First-principles data

ZnIn$_2$SnN$_4$ (#82)
functional: HSE06
computed energy gap: 0.85 eV

Mg$_6$SeTe$_5$ (#146)
functional: r2SCAN+D4+SOC
computed energy gap: 2.72 eV

Li$_2$GaAlO$_4$ (#82)
functional: LDA
computed energy gap: 4.31 eV

SrYAgSe$_3$ (#63)
functional: HSE06
computed energy gap: 2.22 eV

GaSb$_3$N$_3$As (#156)
functional: r2SCAN
remark: doubtful: the gap is so narrow that the bands may be crossed or inverted
computed energy gap: 0.04 eV

SrAuSb (#194)
functional: HISS
computed energy gap: 0.00 eV

CsLiCuAgBr$_4$ (#5)
functional: PBE0
computed energy gap: 4.34 eV

NiAs-type TiAs, +1.5% shear strain between [11-20] and [1-100]
functional: rev-vdW-DF2
computed energy gap: 0.00 eV

HfPb$_2$SiO$_8$ (#119), on the lattice of HfSn2SiO8
functional: RS-DDH
computed energy gap: 3.62 eV

CuIn2AsSe2 (I-4m2), on the lattice of CuIn2AsTe2
functional: PBEsol
computed energy gap: 0.00 eV

Ag$_3$In (#139)
functional: r2SCAN+rVV10
computed energy gap: 0.00 eV

Cd5HgO6 (C2/m)
functional: r2SCAN+D3(BJ)-ATM
computed energy gap: 0.00 eV

ordered Ta$_{0.8}$Nb$_{0.2}$N (#187)
functional: HSE06
computed energy gap: 0.00 eV

Si$_5$C (#156)
functional: HSE06
computed energy gap: 0.00 eV

MnCrAlB2 (C2/m)
functional: HSE06
remark: doubtful
computed energy gap: 0.64 eV

ordered Cs$_{0.75}$Rb$_{0.25}$I (#65)
functional: HSE06
computed energy gap: 4.85 eV

Ta$_3$NbTi$_2$C$_6$ (#156)
functional: HISS
computed energy gap: 0.00 eV

scheelite CaWO$_4$
functional: HSE06
computed energy gap: 5.71 eV

Na2GaAlO4 (I-4)
functional: HSE06
computed energy gap: 5.24 eV

Si3GeO8 (Pmmm)
functional: HSE06
computed energy gap: 6.28 eV

Na3PO4 (I-42m)
functional: TASK
computed energy gap: 7.20 eV

AgPbSeI (R3m)
functional: PBE0
computed energy gap: 2.44 eV

Mg2Sc2Cu (I4/mmm), -1.5% uniaxial strain along [100], other dimensions held
functional: HSE06
computed energy gap: 0.00 eV

Pb$_2$Sn$_2$HgS$_5$ (#8), +1.5% biaxial strain in the (010) plane, other dimensions held
functional: HSE06
computed energy gap: 1.12 eV